DFT results

When Ge2SiTe3 (P3m1) is calculated with r2SCAN, the cell volume per atom is 27 Å3/atom.